{"compound": "In5Ga3Se8", "space_group": "#6", "method": "PET-OMat-S+D3(BJ) (machine-learned potential)", "E_f [eV per atom]": -0.5}
{"compound": "Hf3In5", "space_group": "#65", "method": "HSE06", "E_f [eV per atom]": -0.2}
{"compound": "BaPdAg2", "space_group": "R-3m", "method": "LDA", "remark": "doubtful: it includes the strain energy of another functional's geometry", "E_f [eV per atom]": -0.2}
{"compound": "Mo3As", "space_group": "#223", "method": "rSCAN", "E_f [eV per atom]": 0.0}
{"compound": "HfZrNi3", "space_group": "#36", "method": "LDA", "remark": "doubtful: it includes the strain energy of another functional's geometry", "E_f [eV per atom]": -0.4}
{"compound": "SrZn4O5", "space_group": "#12", "method": "revTPSS", "remark": "doubtful: it includes the strain energy of another functional's geometry", "E_f [eV per atom]": -1.5}
{"compound": "LaCuS2", "space_group": "P3m1", "method": "r2SCAN", "E_f [eV per atom]": -1.6}
{"compound": "AgAl3As2Se2", "space_group": "#115", "method": "optB88-vdW", "remark": "doubtful: it includes the strain energy of another functional's geometry", "E_f [eV per atom]": -0.6}
{"compound": "HfTi2N3", "space_group": "#12", "method": "AM05", "remark": "doubtful: it includes the strain energy of another functional's geometry", "E_f [eV per atom]": -1.8}
{"compound": "Ti2WC2", "space_group": "R3m", "method": "PBEsol", "E_f [eV per atom]": -0.7}
{"compound": "Hf4TiZn5", "space_group": "P4/mmm", "method": "BEEF-vdW", "remark": "doubtful: it includes the strain energy of another functional's geometry", "E_f [eV per atom]": -0.2}
{"compound": "ZrReSe4", "space_group": "C2/m", "system": "sheet, 1 layer", "method": "MACE-MPA-0 (machine-learned potential)", "remark": "doubtful: it includes the strain energy of another functional's geometry", "E_f [eV per atom]": -0.7}
{"compound": "Ca6CuPtAu", "space_group": "#149", "method": "r2SCAN+rVV10", "remark": "doubtful: it includes the strain energy of another functional's geometry", "E_f [eV per atom]": -0.4}
{"compound": "CaYRh2", "space_group": "P4/mmm", "method": "PET-OMat-S (machine-learned potential)", "E_f [eV per atom]": -0.6}
{"compound": "FeCo3Ge", "space_group": "Cmcm", "method": "r2SCAN", "E_f [eV per atom]": -0.1}
{"compound": "HgIn4As4Se", "space_group": "#160", "method": "PBEsol", "E_f [eV per atom]": -0.2}
{"compound": "Ag5In4", "space_group": "P-1", "method": "HSE06", "remark": "doubtful: it includes the strain energy of another functional's geometry", "E_f [eV per atom]": 0.0}
{"compound": "Co5Cu2", "space_group": "#156", "method": "PBEsol", "E_f [eV per atom]": 0.1}
{"compound": "TaAgS2", "space_group": "#194", "method": "r2SCAN", "E_f [eV per atom]": -0.9}
{"compound": "Tl3WO3F3", "space_group": "#146", "method": "r2SCAN", "E_f [eV per atom]": -2.1}
{"compound": "SnGeSSe3", "space_group": "#11", "system": "two-dimensional structure, 1L", "method": "r2SCAN+D3(BJ)", "E_f [eV per atom]": -0.3}
{"compound": "LaCu2Au", "space_group": "#63", "method": "r2SCAN+SOC", "E_f [eV per atom]": -0.3}
{"compound": "La4TeSe2S5", "space_group": "P1", "method": "GAM", "E_f [eV per atom]": -1.4}
{"compound": "MgPd5Ag4", "space_group": "#123", "method": "r2SCAN+SOC", "remark": "doubtful: it includes the strain energy of another functional's geometry", "E_f [eV per atom]": -0.2}
{"compound": "vacancy-ordered double perovskite potassium hexachlorotitanate", "space_group": "#225", "method": "r2SCAN", "E_f [eV per atom]": -2.1, "experimental value": "formation enthalpy -1747 kJ/mol, or -2.012 eV/atom"}
{"compound": "Al2GaTe3", "space_group": "C2/m", "method": "r2SCAN", "E_f [eV per atom]": -0.3}
{"compound": "Cs3K2AgSb2", "space_group": "#166", "method": "PBEsol", "E_f [eV per atom]": -0.4}
{"compound": "Sc4Pt3Ga", "space_group": "#166", "method": "PBEsol", "E_f [eV per atom]": -1.1}
{"compound": "LaC8", "space_group": "#191", "method": "r2SCAN", "E_f [eV per atom]": -0.2}
{"compound": "3R-tungsten disulfide", "system": "two-dimensional structure, 1L", "method": "r2SCAN+rVV10", "remark": "doubtful: it includes the strain energy of another functional's geometry", "E_f [eV per atom]": -0.9}
{"compound": "TiMo2Si2Ge4", "space_group": "#5", "method": "HSE06", "E_f [eV per atom]": -0.3}
{"compound": "MnPdCoNi5", "space_group": "#38", "method": "r2SCAN", "E_f [eV per atom]": 0.0}